HISS+SOC gives C10H8I2N2Pd (C2/c) a calculated Eg of 2.72 eV.